## Ga2Se2S (Cc)
r2SCAN results
ΔE_hull: 4 meV per atom
atomization energy per atom: 3.47 eV/atom
mass density: 4.48 g/cc